According to harmonic transition-state theory on r2SCAN+rVV10//rev-vdW-DF2, the reaction SiF3* → SiF2* + F* on Ir(211) (remark: the same calculation in rev-vdW-DF2 missed its lab check on barriers) has a log10 of the forward rate coefficient in s⁻¹ at 200 °C of 2.1, a log10 of the forward rate coefficient in s⁻¹ at 300 °C of 3.8, a log10 of the forward rate coefficient in s⁻¹ at 400 °C of 5.1 and a common logarithm of the rate constant of the back reaction in s⁻¹ per site, at 300 °C and unit coverages of 7.1. According to PBEsol ΔSCF on r2SCAN+rVV10 geometries, a surface O atom (bonded to 2 H and Hf; donating an H bond to O; 0.1 Å below the adsorbate-free surface's top heavy atom) beside reacted HCl (split into Cl (on Hf) and H (on O)) on a-HfO₂ functionalized with OH at 6.7 groups/nm² (at a coverage of 0.84/nm²) (remark: its lab check passed, but had no case like this; one small patch, and a learned potential made the glass; other products may be lower) has a binding energy Eb of the oxygen 1s level with respect to the vacuum level of the surface without adsorbates (calibrated to one measured line) of 537.73 eV and an O 1s binding energy shift relative to the substrate peak of 3.21 eV. At the optB88-vdW//rev-vdW-DF2 level, splitting of SiHCH₃* into co-products CH₃* and SiH* on the (0001) face of cobalt (remark: the same calculation in rev-vdW-DF2 missed its lab check) shows an activation energy (Ea) relative to the adsorbed reactant state of 1.09 eV. According to r2SCAN+rVV10, a free-standing (001) film of 6 cation layers cut from monoclinic (P21/c) Hf0.5Zr0.5O2 (Hf and Zr in alternate planes, at +1.5% biaxial strain, bare) (remark: not checked against measurements) has a distance between cation planes 1 and 2, counting from the side with the higher vacuum potential of 2.613 angstrom, a distance between cation planes 2 and 3, counting from the side with the higher vacuum potential of 2.600 angstrom, a distance between cation planes 3 and 4, counting from the side with the higher vacuum potential of 2.594 angstrom, a distance between cation planes 4 and 5, counting from the side with the higher vacuum potential of 2.601 angstrom and a distance between cation planes 5 and 6, counting from the side with the higher vacuum potential of 2.615 angstrom. According to r2SCAN, interstitial B (Bᵢ) in Pt (Fm3̄m) (energetically favored site, boron surrounded by 6 Pt, supplied by B₂H₆ decomposition giving off H₂) (remark: this method missed its lab check on heats of solution; run without spin, though r2SCAN would give the crystal moments) has a solution energy without ZPE correction of -0.21 eV and a solution energy E_sol including zero-point energy of -0.55 eV. According to ωB97M-V/C-PCM//B3LYP-D4, the aqueous cleavage of the Si-O bond of SiF3-OSi(CH3)3 (a cluster model of a silylated oxide or low-k film) by acid hydrolysis with H3O⁺ (associative attack at 1 molar etchant, with 3 more water molecules included explicitly) (remark: this method missed its lab check; the change with temperature is unreliable) has a log10 of the per-bond transition state theory rate in s⁻¹ at 80 °C in 1 M etchant of -2.7 and a log10 of the per-bond transition state theory rate in s⁻¹ at 160 °C in 1 M etchant of -2.0. At the HSE06 on r2SCAN geometries level, Si3Ge (P-4m2) with Ga on 12.5% of the Ge sites (1.5×10²¹ cm⁻³) (ordered alloy, periodic array of neutral dopants, at the undoped r2SCAN lattice, no spin-orbit coupling) (remark: this method missed its lab check) shows an optical mass for E ∥ c in the rigid-band model of the undoped crystal at matched hole density of 0.374 mₑ and a rigid-band in-plane (⊥ c) optical effective mass of the undoped host at the same hole density of 0.375 mₑ. According to r2SCAN, a Zn atom (bonded to 4 O; 3.56 Å from the defect) at an O vacancy (charge 0; the missing O was bonded to 3 Ga; nearest metals Ga at 1.5 Å, Ga at 1.9 Å, Ga at 2.5 Å, Ga at 3.1 Å and Ga at 3.5 Å) in amorphous gallium zinc oxide with an atomic Ga:Zn ratio of 5:1 (remark: such values missed their lab check; a learned potential made the glass; the sign means little, as η is near 1) has a ⁶⁷Zn C_Q of -24.1 MHz and an electric-field-gradient (EFG) asymmetry η of 0.95. According to r2SCAN+rVV10, the ligand transfer F* + AlCl(CH3)2 → CH3* + AlFCl(CH3), which hands CH3 to a top Sn atom (originally bonded to 5 O and 1 F) on fluorinated rutile SnO₂(110) (9.3 F/nm²) (A = 1.29 nm² per surface cell) (remark: not checked against measurements; its electronic state is in doubt; sensitive to the slab's thickness) has an adsorption energy before reaction (negative if bound) of -1.46 eV. According to r2SCAN+rVV10, a free-standing ZrO₂ slab (parent phase: polar orthorhombic Pca21, orientation: (111), cation layers: 5) (c as polar axis, positive polar surface functionalized with NH₂⁻ and negative one with H⁺, areal density 1 per 46 Å² each) (remark: not checked against measurements; sensitive to the arrangement of H; the k-mesh can miss a band edge) has an ionisation potential at the positive polar surface of 6.09 eV, an ionization potential of the negatively polarized surface of 6.03 eV, an electron affinity χ of the positively poled surface of 2.09 eV, an electron affinity (EA) on the face with negative polarisation charge of 2.04 eV and a computed band-gap energy (counting any surface states) of 3.99 eV. According to r2SCAN, a Zn atom (bonded to 4 O; 3.82 Å from the defect) at an O vacancy (charge +2; the missing O was bonded to 3 In and 1 Zn; nearest metals Zn at 1.9 Å, In at 2.3 Å, In at 2.4 Å, In at 2.6 Å and In at 3.4 Å) in amorphous In-Ga-Zn oxide (In:Ga:Zn = 3:1:2) (remark: not checked against measurements; a learned potential made the glass; includes a lasting rearrangement of the glass; without the cell's charged background, about 0.2 eV higher per unit of positive charge; with the core hole its sign may differ) has an initial-state chemical shift of the Zn 1s binding energy from its mean in the defect-free film of 0.30 eV and an initial-state ΔBE(Zn 1s) vs. the same atom without the defect of 0.29 eV. According to ωB97M-V//ωB97X-D3(BJ), gaseous Mg(OH)(OiPr) (name: hydroxo(isopropoxo)magnesium) has an E(cation//cation) − E(cation//neutral) of -0.43 eV.